BaCdSbF [P4/nmm]; HSEsol; calculated minimum vertical gap between the valence and conduction bands: 0.84 eV; calculated band gap in the presence of spin-orbit coupling: 0.60 eV; crystallographic density Dx: 6.47 g/cm³; energy relative to competing phases: -17 meV per atom
Ho2CdH2 [I4/mmm]; r²SCAN; volume per atom: 17 Å³ per atom